[r2SCAN] Na4SrCO (P-6m2): formation energy = 0.05 eV/atom
[optPBE-vdW] Mg4La4BiAs3O2 (Amm2): formation energy = -1.52 eV/atom
[PBEsol] ZnIn4As4S (R3m): formation energy = -0.26 eV/atom
[HSE06] Au6ZnGa intermetallic (P-6m2) (remark: doubtful: it includes the strain energy of another functional's geometry): formation energy = -0.11 eV/atom
[PET-OMat-S (machine-learned potential)] lead tin magnesium telluride (PbSnMgTe3) (Imm2): formation energy = -0.49 eV/atom
[SCAN] tantalum selenide (Ta2Se5) (Cmmm) (remark: doubtful: it includes the strain energy of another functional's geometry): formation energy = -0.37 eV/atom
[PET-OMat-S (machine-learned potential)] caesium manganese bromide (Pm-3m): formation energy = -1.35 eV/atom
[revTPSS] AuIn2 intermetallic (I4/mcm) (remark: doubtful: it includes the strain energy of another functional's geometry): formation energy = -0.16 eV/atom; vs expt.: AuIn2 (Fm-3m): formation enthalpy -18 kcal/mol, or -0.26 eV/atom (298.15 K)
[r2SCAN] TaTiCo3Cu intermetallic (R3m) (remark: doubtful: the cells may be in different spin or electronic states, so their differences needn't come from the stated change): formation energy = -0.04 eV/atom
[BEEF-vdW] palladium silver copper oxide (PdAgCuO4) (Imma): formation energy = -0.37 eV/atom
[LDA] manganese arsenide (Mn3As) (Pm-3n) (remark: doubtful: it includes the strain energy of another functional's geometry): formation energy = 0.02 eV/atom
[r2SCAN] MnAu2Ga intermetallic (Fm-3m): formation energy = -0.24 eV/atom
[r²SCAN+D3(BJ)] TiSnPtS6 (R3): formation energy = -0.82 eV/atom
[AM05] Cu3ZnAl2 (Immm) (remark: doubtful: it includes the strain energy of another functional's geometry): formation energy = -0.19 eV/atom
[LDA] Rb2SiH5F (I4mm): formation energy = -0.83 eV/atom
[PET-OMat-S (machine-learned potential)] AlPd3 intermetallic (Pm-3m): formation energy = -0.62 eV/atom
[rVV10] C26H8Br2F14N2O4 (P-1): formation energy = -0.72 eV/atom
[PBEsol] Zn2Sn2AsP2Sb (P1): formation energy = -0.11 eV/atom
[HSE06] Ta3FePt intermetallic (Cmme) (remark: doubtful: it includes the strain energy of another functional's geometry): formation energy = -0.30 eV/atom
[BEEF-vdW] Sr3Zn3SeTeS4 (C2): formation energy = -1.30 eV/atom
[r2SCAN] ordered Ta0.375Nb0.625 (R32): formation energy = 0.09 eV/atom
[r²SCAN+rVV10] calcium indium bromide (CaInBr3) (Pnma) (remark: doubtful: it includes the strain energy of another functional's geometry): formation energy = -1.86 eV/atom
[PBEsol] nickel(II) hexachlorostannate(IV) (R-3): formation energy = -0.78 eV/atom
[LDA] Cu2CaSiSSe3 (Cm) (remark: doubtful: it includes the strain energy of another functional's geometry): formation energy = -0.74 eV/atom
[LAK] HfTiAg intermetallic (I4mm) (remark: doubtful: it includes the strain energy of another functional's geometry): formation energy = 0.06 eV/atom
[HSE06] TiNbRu2Co2 intermetallic (Imm2) (remark: doubtful: it includes the strain energy of another functional's geometry): formation energy = 0.10 eV/atom
[SCAN+rVV10] SrFeSn3 intermetallic (I4mm) (remark: doubtful: it includes the strain energy of another functional's geometry): formation energy = -0.28 eV/atom
[r2SCAN] Y2SeH4 (R-3m): formation energy = -1.14 eV/atom
[r2SCAN] magnesium zirconium nitride (MgZr4N5) (Immm): formation energy = -1.82 eV/atom
[LDA] CaMgTeSO8 (P3m1) (remark: doubtful: it includes the strain energy of another functional's geometry): formation energy = -2.06 eV/atom
[rev-vdW-DF2] PtAs2O2 (R-3m): formation energy = -0.22 eV/atom
[PET-OMat-S (machine-learned potential)] tantalum boride (Ta3B2) (P4/mbm): formation energy = -0.67 eV/atom